First-principles data

With PBEsol, we obtain for LiAlSi (space group P6_3mc) (wavelength: 250, thickness: 10) an α_sol (flat surface) of 47 %, a visible light transmittance of a film 10 nm thick of 9 %, a bandwidth of hyperbolic dispersion of 0.00 eV and a polarization-dependent reflectance difference (250 nm) of 4 points. With vdW-DF3-opt2, we obtain for Zn2P2Se6 (zinc phosphorus triselenide) (space group P-31m) a total magnetic moment per atom of 0.0 μ_B/atom. Calculations on YSiB3O8 (space group P2_12_12_1) (window: 770 1250) with LDA yield a maximum IR mode intensity (770–1250 cm⁻¹) of 1169 km/mol per formula unit, a volume-normalised total infrared band strength in the range 770–1250 cm⁻¹ of 80.52 km/mol per Å³, a relative contribution of the most intense infrared peak in the range 770–1250 cm⁻¹ to the total intensity of the whole spectrum of 9 % and a maximum zone-center phonon frequency without the nonanalytic correction of 1187 cm-1. Calculations on HgZn2S3 (space group Cmc21) with r2SCAN, of the electrons alone, at long wavelengths yield a linear birefringence of 0.011 and a refractive index of 2.500. With r2SCAN, we obtain for InBF4 (indium(I) tetrafluoroborate) (space group Pnma) a density of 3.62 g/cm3, an energy relative to competing phases of -104 meV per atom and a cohesion energy of 4.74 eV atom⁻¹. With r2SCAN, we obtain for KCaPt2P2 (space group Imm2) a density of 7.14 g/cm3, a cohesion energy of 4.38 eV atom⁻¹ and a DOS(E_F) of 0.50 per eV per atom. Calculations on NiB (nickel monoboride) (space group Cmcm) with r2SCAN yield an α_sol (flat surface) of 45 %, a plasmonic figure of merit −ε′/ε″ at 633 nm of 0.00, a reflectance (633 nm) of 50 % and a visible light transmittance of a film 10 nm thick of 23 %. Calculations on KRh2As2 (space group I4/mmm) with phonons alone in r2SCAN, at 300 K yield an electron λ_mfp (300 K, r2SCAN) of 11.1 nm.